| Crystal | Symmetry | Case | Functional | Remark | Result |
|---|---|---|---|---|---|
| Sc4Pd2AgIn | R-3m | - | rMS-RPBEl | - | density of states within about 0.2 eV of the Fermi level 0.627 states/eV per atom |
| MgIn2SnN4 | I-42m | - | PBEsol | - | elastic constant C13 113.0 GPa; elastic constant C33 169.7 GPa; elastic constant C44 87.23 GPa; Poisson's ratio (Hill average) 0.314; longitudinal speed of sound in a polycrystal 5.834 km/s; transverse speed of sound in a polycrystal 3.036 km/s |
| Ni2AsI | R3m | at 1 gigapascals | r2SCAN+rVV10 | - | volume 19.6 Å³ per atom |
| K4CuBr5 | R3m | - | HSE12 | - | computed band gap 3.53 eV |
| Ru2Ir3Co | Amm2 | -1% [100] uniaxial strain | PBEsol | - | longest distance from Ir to its first shell of neighbours 2.763 Å; mean transverse strain 0.268 % |
| CaSbO3 | C2/m | - | HSE06 | - | formation energy -2.05 eV per atom |
| stannite Cu2MnSnS4 | I-42m | +1% uniaxial strain along [001] | PBEsol | - | mean transverse strain -0.388 % |
| Ru2PtAgAl6 | Amm2 | - | HISS | - | density of states within about 0.2 eV of the Fermi level 0.106 states/eV per atom |
| Co2TaAl | P4/mmm | - | PET-OMat-S (machine-learned potential) | - | bulk modulus 191 GPa |
| NaCu2LaP2 | P-3m1 | - | PBEsol | - | formation energy -0.73 eV per atom |
| TiMnRh2 | P4/mmm | in the unit cell of ScMnRh2 | MVS | - | density of states within about 0.2 eV of the Fermi level 0.280 states/eV per atom; mean Fermi velocity 4.086 10⁵ m/s; spin polarisation near the Fermi level -17.95 %; largest spin moment on one atom 4.120 μB |
| ordered ZnS0.125Se0.25Te0.625 | Pmm2 | - | Stillinger-Weber (force field) | - | volume 25.9 Å³ per atom |
| ordered In0.75Ga0.25P0.75Sb0.25 | Cm | +3% [010] uniaxial strain | HSE06 | - | computed band gap 0.43 eV |
| Mo2WRu4Co | C2/m | at 2.5 gigapascals | r²SCAN | - | lattice constant a 7.535 Å; lattice constant b 7.694 Å; lattice constant c 5.360 Å; density 12.56 g/cm³; mean distance to the nearest neighbour 2.680 Å; shortest distance from Ru to its first shell of neighbours 2.680 Å |
| indium arsenide | Fm-3m | in the unit cell of InSb | WC | - | density of states within about 0.2 eV of the Fermi level 0.777 states/eV per atom; mean Fermi velocity 7.297 10⁵ m/s |
| VRe8 | I4/mmm | - | vdW-DF2 | - | density of states within about 0.2 eV of the Fermi level 1.097 states/eV per atom |
| HfTi2Zn2Al2 | Cm | Cm-type order, 70% pairs of dissimilar atoms | r²SCAN | - | density of states within about 0.4 eV of the Fermi level 0.684 states/eV per atom; energy relative to the Cmmm order -0.324 meV/atom |
| BaSrMg5Cu5 | Pmmm | - | BEEF-vdW | doubtful: it includes the strain energy of another functional's geometry | formation energy -0.08 eV per atom |
| ordered Ga0.5In0.5P0.5As0.5 | P222_1 | - | r²SCAN | - | energy relative to the Pmm2 order -0.104 meV/atom |
| yttrium sulfide | Fddd | (001) biaxial strain, ε = -1% | r²SCAN | - | hole mass (harmonic mean over directions) 0.783 m_e; energy relative to the unstrained cell 1.856 meV/atom; mean in-plane stress, positive in tension -1.088 GPa |
| C7F9N | Fdd2 | - | r2SCAN+D3(BJ) | - | density 2.115 g/cm³; mean distance to the nearest neighbour 1.329 Å; lattice constant a 15.25 Å; lattice constant b 15.81 Å; lattice constant c 7.009 Å; mean distance from the F site to its first shell of neighbours 1.334 Å |
| Ge2MgS2Te | P-3m1 | - | PBEsol | - | hole mass (harmonic mean over directions) 0.662 m_e |
| Si | Ia-3 | -1.5% uniaxial strain along [110] | PBEsol | - | energy relative to the unstrained cell 2.050 meV/atom; uniaxial stress, positive in tension -2.415 GPa |
| La5Ag4Sn | P4/mmm | [110]–[001] shear strain: +1.12% | r²SCAN | - | density of states within about 0.2 eV of the Fermi level 0.895 states/eV per atom; energy relative to the unstrained cell 0.214 meV/atom; shear stress 0.223 GPa |